Calculated properties

Crystal & Space group & Theory & Remark & E_f [eV atom⁻¹] \\
\hline
ordered Zr3Se1.5S0.5 & Amm2, orthorhombic & r2SCAN+D3(BJ) & - & -1.3 \\
K2MgGeSe3S & Cm, monoclinic & r2SCAN & - & -1.2 \\
Pd5Al3 & Cmmm, orthorhombic & MS1 & doubtful: it includes the strain energy of another functional's geometry & -0.9 \\
Mg2Pd & I4/mcm & SevenNet-l3i5 (machine-learned potential) & - & -0.5 \\
CuSb2 & Pnnm, orthorhombic & HSE06 & - & 0.1 \\
Zn2GeSiSb3P & P1 & LDA & - & 0.0 \\
YLuPdZnO6 & R3, rhombohedral & PBEsol & - & -2.2 \\
Ba3GeN & Pm-3m, cubic & vdW-DF2 & - & -0.5 \\
ReCrB2 & Amm2, orthorhombic & LDA & - & -0.4 \\
KCu4P3 & R-3m, rhombohedral & r2SCAN & - & -0.2 \\
ZnAl2SeTe3 & P1, triclinic & PBEsol & - & -0.5 \\
Y2Sc4In2PN & I4/mmm, tetragonal & MS-B86bl & - & -0.9 \\
TiNbRu2 & Fm-3m, cubic & optB88-vdW & doubtful: it includes the strain energy of another functional's geometry & -0.5 \\
HfTaB4 & P6/mmm, hexagonal & LDA & - & -0.9 \\
Pb3S2Se & P4/mmm, tetragonal & SevenNet-l3i5 (machine-learned potential) & - & -0.5 \\
ordered ZnZr0.5Ti0.5 & P4mm, tetragonal & OFR2 & - & -0.2 \\